1. oxygen-vacancy–nitrogen complex near the interface of an amorphous SiO2 film on amorphous InGaZnO4, 3.3 Å into the a-InGaZnO4 from interface 1: r2SCAN (remark: one site in one model; one charge is only metastable; the glass itself may hold the carrier; the passivant doesn't stay bonded at the defect; includes a wider rearrangement of the stack; an unsure charge correction; the same calculation in HSE06 missed its lab check) (+5/+4) charge transition level above the VBM of amorphous InGaZnO4 2.33 eV